Simulation summary

r2SCAN meta-GGA gives orthorhombic DyIr2B2 (space group Fddd) a main component V_zz of the EFG tensor at B of 1.45 ×10²¹ V/m², an asymmetry parameter η of the B EFG tensor of 0.90, a magnitude of C_Q(B) of 1.42 MHz and a highest nuclear quadrupole resonance frequency of boron of 0.803 MHz.